{"formula": "YAlO3", "case": "(11-20) film, about 11 Å thick (on the ordered crystal's own axes), with S for the outermost O", "xc": "PBE", "mean nearest-neighbour distance [Å]": 1.994, "separation of the outermost nuclei along the surface normal [Å]": 11.21, "substituent–host nearest-neighbor distance in the film [Å]": 2.301}
{"formula": "HfZr2N3", "sg": "Immm", "case": "(001) surface, 14.4 Å film", "xc": "PBEsol", "mean nearest-neighbour distance [Å]": 2.206, "extent of the slab's atomic coordinates along the surface normal [Å]": 12.61, "shortest interatomic contact [Å]": 2.139}
{"formula": "Ir₂Pd₃", "sg": "Immm", "case": "(001) slab, d_slab = 13.6 Å", "xc": "PBEsol", "mean nearest-neighbour distance [Å]": 2.661, "extent of the slab's atomic coordinates along the surface normal [Å]": 12.02, "shortest interatomic contact [Å]": 2.655}
{"formula": "LiSn₂As₂", "sg": "R3̄m", "case": "(112̄0) slab, d_slab = 4.0 Å", "xc": "PBEsol", "mean nearest-neighbour distance [Å]": 2.644, "extent of the slab's atomic coordinates along the surface normal [Å]": 2.514, "shortest interatomic contact [Å]": 2.641}
{"formula": "Hf₃SnSe₂S₆", "sg": "C2/m", "case": "sheet, 2-layer", "xc": "r2SCAN+D3(BJ)", "mean nearest-neighbour distance [Å]": 2.566, "separation of the outermost nuclei along the surface normal [Å]": 9.307, "average interlayer spacing [Å]": 6.048}
{"formula": "aluminum vanadate", "sg": "I4̄m2", "case": "(100) slab, d_slab = 7.4 Å", "xc": "PBE", "mean nearest-neighbour distance [Å]": 1.756, "extent of the slab's atomic coordinates along the surface normal [Å]": 8.514, "shortest interatomic contact [Å]": 1.585}
{"formula": "gold", "case": "(111) slab, d_slab = 12.0 Å", "xc": "PBE", "mean nearest-neighbour distance [Å]": 2.951, "extent of the slab's atomic coordinates along the surface normal [Å]": 9.708, "shortest interatomic contact [Å]": 2.951}
{"formula": "Hf₃CoPd₂Ge₃", "sg": "Amm2", "case": "(010) slab, d_slab = 11.8 Å", "xc": "PBE", "mean nearest-neighbour distance [Å]": 2.595, "extent of the slab's atomic coordinates along the surface normal [Å]": 10.25, "shortest interatomic contact [Å]": 2.473}